Calculated properties

diamond cubic Si (Fd-3m), As on Si's site next to C on Si's site, in its lowest form at each charge | HSE06 hybrid DFT (remark: the pair may not be bound) | CTL (+1/0) referenced to the valence band edge, cell volume changed hydrostatically by -1.5%: 0.716 eV | CTL (+1/0) referenced to the valence band edge, cell volume changed hydrostatically by +1.5%: 0.621 eV | charge transition level ε(+1/0) relative to the VBM at -2% biaxial strain in the (001) plane, most favorable defect orientation: 0.640 eV | charge transition level ε(+1/0) relative to the VBM at +2% biaxial strain in the (001) plane, most favorable defect orientation: 0.409 eV | (+1/0) charge transition level above the VBM at -1% strain under uniaxial stress along [110], most favorable defect orientation: 0.564 eV | (+1/0) charge transition level above the VBM at +1% strain under uniaxial stress along [110], most favorable defect orientation: 0.557 eV
gaseous Mo(CO)2(PH3)⁺, doublet, cation of: dicarbonyl(phosphine)molybdenum | ωB97X-D3(BJ) (remark: a ground state's spin is unsure) | Hirshfeld charge of the molybdenum atom: 0.65 e | Hirshfeld charge on each CO ligand: -0.01 e | Hirshfeld charge on PH3: 0.38 e | Hirshfeld spin population ρ_spin(Mo): 0.81 | Hirshfeld spin per CO: 0.06 | spin population on the PH3 fragment from Hirshfeld analysis: 0.07
(OH + H)/Si0.5Ge0.5(100) (one Si–OH and one Ge–H per dimer, alternate sides of the row), etch step (*Ge)2(*GeH)Si(OH) + HBr(g) → (*Ge)2(*GeH)SiBr + H2O(g) (HBr replacing OH), at the Si atom initially bonded to one O (1.66 Å) and three Ge (2.39, 2.39, 2.46 Å), 1.66 Å bond cleaved, 1.22 nm² surface cell | HSE06-D3(BJ)//r2SCAN+rVV10 (remark: not checked against measurements; one random arrangement of the alloy) | initial-state adsorption energy Ead (negative for binding): -0.47 eV | reaction energy from separated reactants to separated products: -0.43 eV | reaction energy from separated reactants to adsorbed products: -0.82 eV | energy required to desorb the volatile reaction product: 0.39 eV
wurtzite GaN (P63mc), B on Ga's site next to a vacancy of Ga, charge 0, spin 3/2, about C1 symmetry, nucleus: Ga with 4 N at 1.93 to 1.99 Å, 1.99 Å from the atom with the most spin | PBEsol on HSE06 geometries (remark: the isotropic part lacks core polarization) | ⁶⁹Ga isotropic hyperfine coupling: -28.6 MHz | dipolar hyperfine coupling T(⁶⁹Ga) (A∥ = A_iso + 2T): -0.41 MHz